Calculated properties

crystal  method  remark  result
Fd-3m C(110) on R-3m B6P(10-11)  r2SCAN+rVV10  -  ideal work of separation (W_sep) 3.82 J/m^2; interface dipole Δ 0.01 eV
Fd-3m ScNi2(110) on P3121 BeF2(10-10)  r2SCAN+rVV10  this method failed a lab check: work of separation  ideal work of separation (W_sep) 0.61 J/m^2
NbAs(001) grown on LiZnP(110)  r2SCAN+rVV10  this method failed a lab check: work of separation  ideal work of separation (W_sep) 0.67 J/m^2
P63/mmc AuSn(10-11) on P3m1 CuScS2(11-20)  r2SCAN+rVV10  this method failed a lab check: work of separation  ideal work of separation (W_sep) 0.68 J/m^2
Fm-3m YB12(111) on P6422 TaSi2(0001)  r2SCAN+rVV10  the work of separation and contact potential missed their lab checks  ideal work of separation (W_sep) 4.19 J/m^2; ΔΦ (film relative to the substrate) 1.12 eV
I4mm BaSrTi2O6(110) [perovskite (100)] on P4/nmm CaHCl(001)  r2SCAN+rVV10  -  ideal work of separation (W_sep) 0.60 J/m^2; interface dipole Δ 0.90 eV
Cmcm Pd3S(001) on P21/c XeF3(010)  r2SCAN+rVV10  this method failed a lab check: work of separation  ideal work of separation (W_sep) 1.43 J/m^2